{"compound": "ZnInGaO4", "space_group": "No. 160", "system": "Sb at the In position, ordered model, q = +2, n_def = 1×10²⁰ cm⁻³, without phonon-carrier scattering", "method": "PBEsol (partly with r2SCAN force constants) + T-matrix and Boltzmann transport", "remark": "the same calculation in r2SCAN missed its lab check on dopants that give free carriers; the defect's scattering is probably a little low; the real, disordered material conducts heat much less well", "mean phonon-defect scattering rate (0.5 THz) [ns⁻¹]": 0.016, "mean phonon-defect scattering rate (1 THz) [ns⁻¹]": 0.22, "mean phonon-defect scattering rate (1.5 THz) [ns⁻¹]": 1.0, "mean phonon-defect scattering rate (2 THz) [ns⁻¹]": 3.8}